Computed values

HSE06+D3 gives LiGeAs (R3m, No. 160) an energy of formation of -0.34 eV per atom.

Boltzmann equation in PET-MAD, on a structure that the potential relaxed and DFT didn't predicts that Cs2Ag2TiS4 (P42/mcm, No. 132) (temperature: 300) has a mean lattice thermal conductivity at 300 K by the Boltzmann equation in a learned potential of 0.94 W/(m K), a lattice thermal conductivity in its best direction at 300 K by the Boltzmann equation in a learned potential of 1.06 W/(m K), a lattice thermal conductivity in its worst direction at 300 K by the Boltzmann equation in a learned potential of 0.70 W/(m K), a ratio of the best direction's lattice thermal conductivity to the worst's at 300 K by the Boltzmann equation in a learned potential of 1.51, a mean lattice thermal conductivity with one isotope of each element at 300 K by the Boltzmann equation in a learned potential of 0.95 W/(m K) and a mean width of the phonons, as a share of their frequency, at 300 K by the Boltzmann equation in a learned potential of 3.9 %.

DFT-PBEsol gives ScWTcOs (F-43m, No. 216) a resistivity at 300 K of 8.4 μΩ cm.

DFT-r2SCAN gives PbMo2S4 (R-3m, No. 166) a net moment of 0.00 μB per atom.

DFT-r2SCAN gives CaPO3F (P63mc) a net moment of 0.00 μB per atom.

DFT-HSE06 predicts that Pb2BiVO6 (Cmc21, No. 36) has a calculated band gap of 3.84 eV.

vdW-DF-cx gives BaCdTe2 (Cmc21) an energy of formation of -1.07 eV per atom.

PBEsol, harmonic gives Cs2YAcS4 (R-3m) a lowest optical phonon at Γ (negative if imaginary) by PBEsol of 37 cm⁻¹, a highest phonon at Γ without the LO shift by PBEsol of 271 cm⁻¹, a lowest phonon among the waves that double the cell (negative if imaginary) by PBEsol of 20 cm⁻¹, a most imaginary phonon (negative, or 0 if there is none) by PBEsol of 0 cm⁻¹, a top of the phonon spectrum by PBEsol of 273 cm⁻¹ and a mean phonon frequency by PBEsol of 139 cm⁻¹.

DFT-r2SCAN gives YFe2Al10 (Cmcm, No. 63) a largest atomic moment of 0.85 μB, a magnetisation of 0.00 T, a size of the spin polarisation at Fermi level of 0.0 % and a lead of parallel spins over the best other order of -6 meV per magnetic atom.

r2SCAN's bands with HSE06's correction to the gap (with spin-orbit coupling) gives KLi3TiSe4 (P-43m, No. 215) (temperature: 600, doping: 21) a calculated band gap with spin-orbit coupling, negative for an overlap of 3.29 eV.

DFT-r2SCAN gives PaGeSb (P4/nmm, No. 129) an energy of formation of -0.52 eV per atom.

DFT-PBEsol predicts that Zn2GaSbN4 (I-4) has a volume of 12.4 Å³ per atom.

r2SCAN+rVV10 predicts that KHgScSe3 (P21/m) has an energy of formation of -1.25 eV per atom.

r2SCANh predicts that CsF3 (cesium trifluoride) (R-3m, No. 166) has a net moment of 0.00 μB per atom.

r2SCAN+rVV10, averaged at 300 K predicts that NaSH (sodium hydrosulfide) (Imm2, No. 44) has a mean hole mass of 1.45 mₑ.

r2SCAN, from the optical spectrum predicts that PdSn4 (Ccce, No. 68) has a plasma energy of the free electrons of 4.60 eV.

r2SCAN+D4 predicts that BiSI (P4/mmm) has a mean electron mass of 0.09 electron masses.

DFT-r2SCAN gives MnPd2Te (Fm-3m, No. 225) a root-mean-square Fermi velocity of 4.40 10⁵ m/s and an excess of the majority spin's squared plasma frequency over the minority's of 0.0 eV².

DFT-r2SCAN predicts that Mg2IrH2 (Cmmm, No. 65) has a net moment of 0.00 μB per atom.

a learned potential, Reuss's bound at 300 K, on a structure that the potential relaxed and DFT didn't gives Y3Au3Sb4 (I-43d) a Reuss bulk modulus at 300 K by a learned potential of 92.1 GPa.

DFT-r2SCAN predicts that NaCrGeS4 (Pm, No. 6) has a largest atomic moment of 2.68 μB, a magnetisation of 0.00 T and a lead of parallel spins over the best other order of -37 meV per magnetic atom.

DFT-HSE06 gives KBa3S3Cl (R3m) a calculated band gap of 2.84 eV.

r2SCAN+rVV10 predicts that ScAlSb2O6 (P21/c, No. 14) has a net moment of 0.00 μB per atom.

DFT-r2SCAN predicts that Ni(OH)2 (nickel hydroxide) (P-3m1, No. 164) has a density of 4.01 g/cm³, an energy above competing phases of 5 meV/atom and a cohesive energy of 4.10 eV/atom. Experiment gives Ni(OH)2 (P-3m1) a density of 3850 kg/m³, or 3.85 g/cm³ (β).